DFT results

LaSnBi (Cmcm, #63) was studied in DFT-PBE, where its volume per atom equals 31.6 Å^3/atom.
Within r2SCAN+rVV10, Hf₂TaTe₂ (I4/mmm, #139) is found to have a volume per atom of 23.8 Å^3/atom.
AuSb (Fm-3m) was studied in DFT-r2SCAN, where its volume per atom equals 23.2 Å^3/atom.
Within DFT-r2SCAN, double perovskite Cs2AgInF6 (Fm-3m) is found to have a volume per atom of 18.6 Å^3/atom.
Ca₃MgTiN₄ (Pnna, #52) was studied in DFT-r2SCAN, where its volume per atom equals 14.9 Å^3/atom.
Within DFT-r2SCAN, Ca₄Bi₂O (I4/mmm, #139) is found to have a volume per atom of 26.4 Å^3/atom.
Cs₂SiH₂Cl₄ (I4/mmm, #139) was studied in r2SCAN+rVV10, where its volume per atom equals 28.0 Å^3/atom.
Within DFT-r2SCAN, A15 Mo₃Ge is found to have a volume per atom of 15.0 Å^3/atom.
Within DFT-r2SCAN, HoPd₄Ge₃ (P4/mmm, #123) is found to have a volume per atom of 17.4 Å^3/atom.
KNa2In2As3 (P-4m2) was studied in DFT-r2SCAN, where its volume per atom equals 27.1 Å^3/atom.
VMoB₂ (Amm2, #38) was studied in DFT-r2SCAN, where its volume per atom equals 9.7 Å^3/atom.
Within DFT-r2SCAN, TiTa₄C₃ (R-3m, #166) is found to have a volume per atom of 12.9 Å^3/atom.